According to r²SCAN+rVV10, the etch step (*O)2SiF2 + CHF3(g) → (*O)SiF3 + *OCHF2 (CHF3 breaking the Si-O back bond; once the site has reacted with 1 HF) on a-SiO2 with 4.1 F atoms/nm² (at the Si that starts bonded to F at 1.56, F at 1.57, O at 1.60 and O at 1.60 Å, whose 1.60 Å bond breaks, 1.45 nm² cell) (remark: one patch of a glass that a learned potential made; one site of one small amorphous model; the surface is metastable, as it has a lower form) has a change in zero-point energy from the adsorbed reactant to the transition state of -0.06 eV, a transition-state ZPVE relative to that of the separated reactants of -0.03 eV, a zero-point contribution to the adsorption energy of the reactant of 0.03 eV and a ΔE_ZPE for forming the product from the separated reactants of 0.03 eV.